{"formula": "aminated monoclinic HfO2(001) with 3.8 × 10¹⁴ cm⁻² bridging NH2 and 3.8 × 10¹⁴ cm⁻² bridging OH", "case": "surface Hf atom (bonded to 5 O and N, and to O of the adsorbate; 1.2 Å below the adsorbate-free surface's top heavy atom) beside intact adsorbed HCOOH, coverage 0.95 per nm²", "xc": "r²SCAN on r²SCAN+rVV10 geometries", "remark": "the surface is metastable, as it has a lower form; at best metastable, as a reacted form is lower", "atoms-in-molecules (AIM) charge on Hf in the ground state [e]": 2.61, "Bader atomic charge q(Hf) in the core-hole final state, hole charge counted [e]": 2.74}